Q: What does PET-MAD-S 1.6+D3(BJ) (machine-learned potential) give for AuC2N3 (Cmcm)?
A: The formation enthalpy is 0.37 eV/atom.

Q: What does HSE give for CoZn₃ (I4/mmm) (remark: doubtful: it includes the strain energy of another functional's geometry)?
A: The formation enthalpy is 0.18 eV/atom.

Q: What does MACE-MPA-0 (machine-learned potential) give for In₅BP₅Sb (Pmm2)?
A: The formation enthalpy is -0.01 eV/atom.

Task: estimate the r²SCAN result for Sn4Ge2Se3Te3 (P2/m).
Answer: formation enthalpy -0.23 eV/atom